First-principles data

1. Cs4IrO5 [I4]: HSE06 theoretical band gap 2.41 eV
2. CaFe2(HPO4)(PO4)2 [P2_1/c]: r2SCAN+U electron density-of-states effective mass 26 mₑ, 300 K effective density of conduction-band states NC 3.3e+21 cm⁻³, energy distance to the next-lowest conduction band with the same spin orientation 0.00 eV, effective mass (holes) 7.4 mₑ, density-of-states mass md* for holes 7.0 mₑ, 300 K effective density of valence-band states NV 4.7e+20 cm⁻³
3. Na2Cd(SO4)2 [C2/c]: r²SCAN modulus of rigidity (G) 25.5 GPa, modulus of elasticity 65.0 GPa, Poisson ratio (ν) 0.27, mass per unit volume 3.60 g cm⁻³, K 45.6 GPa, universal anisotropy index A^U 0.75
4. CaSnIrO6 [P-31c]: r2SCAN shifted to the HSE06 gap long-wavelength refractive index 2.44, high-frequency relative permittivity 5.97, refractive index n (λ = 589 nm) 3.24, birefringence Δn at long wavelengths 0.337, birefringence Δn at 589 nm 1.013, direct absorption onset at α = 1 μm⁻¹ 1.95 eV
5. TiAl3C3 [P6_3/mmc]: r²SCAN (remark: metallic, and in good metals electrons carry most of the heat) B/G 1.32, longitudinal sound velocity vL 10.4 km s⁻¹, sound velocity vT (shear mode) 6.39 km s⁻¹, vm 7.05 km s⁻¹, θ_Debye 946 K, κL,min 2.6 W/m-K
6. La2Pt4AgSb3 [P-4m2]: r²SCAN Bader volume averaged over La sites 22.7 Å^3, Bader volume averaged over Pt sites 24.0 Å^3, Bader volume averaged over Ag sites 18.6 Å^3, Bader volume averaged over Sb sites 21.4 Å^3
7. Sr3SnCl8 [I4/mmm]: r2SCAN+rVV10 energy separation ΔE to the next valence band 0.89 eV
8. Zr2CrZn [P4/mmm]: r²SCAN Zr 4d orbital occupancy per atom 3.3, Zr 4d-band center vs. EF (occupied states) -1.85 eV, Cr 3d orbital occupancy per atom 5.0, Cr 3d-band center vs. EF (occupied states) -2.04 eV, Zn 3d orbital occupancy per atom 9.9, Zn 3d-band center vs. EF (occupied states) -7.31 eV
9. Li2Sr2Nb4O13 [I4/mmm]: r2SCAN shifted to the HSE06 gap direct absorption onset at α = 1 μm⁻¹ 4.10 eV, theoretical blueshift of the absorption onset from the bandgap 1.18 eV, direct absorption onset at α = 10 μm⁻¹ 4.27 eV, α_direct at λ = 589 nm 0.00 per μm, limiting efficiency of a 0.5-micrometre-thick solar cell based on the direct absorption spectrum 0.4 %
10. CaMn3V4O12 [C2/m]: r2SCAN+U elastic constant C46 -2.1 GPa
11. Zr10AuBi6 [P-31m]: r²SCAN ε1 at 633 nm 1.9, ε2 at 633 nm 18
12. MnPaNpO6 [C2/c]: HSE06 max abs(m) in Mn atomic spheres 4.26 Bohr magnetons, max abs(m) in Np atomic spheres 1.83 Bohr magnetons
13. RbAgYCl5 [C2/c]: r2SCAN+rVV10 Bader partial charge averaged over Rb sites 0.88 e, Bader partial charge averaged over Ag sites 0.60 e, Bader partial charge averaged over Y sites 2.18 e, Bader partial charge averaged over Cl sites -0.73 e
14. Ta4ZnC3 [P6_3/mmc]: r²SCAN (remark: metallic, and in good metals electrons carry most of the heat) B/G 1.45, longitudinal sound velocity vL 5.89 km s⁻¹, sound velocity vT (shear mode) 3.53 km s⁻¹, vm 3.90 km s⁻¹, θ_Debye 498 K, κL,min 1.3 W/m-K
15. Ru4RhGa5 [P4/mmm]: r²SCAN Ru 4d orbital occupancy per atom 7.5, Ru 4d-band center vs. EF (occupied states) -2.08 eV, Rh 4d orbital occupancy per atom 8.4, Rh 4d-band center vs. EF (occupied states) -2.67 eV, Ga 4s orbital occupancy per atom 0.9, Ga 4s-band center vs. EF (occupied states) -7.58 eV
16. Ni2Si [Pmmn]: r²SCAN B0 213 GPa; vs lab value: Ni2Si (Pbnm, Pnma): bulk modulus = 147 GPa (third-order Birch-Murnaghan fit to 75 GPa, X-ray diffraction)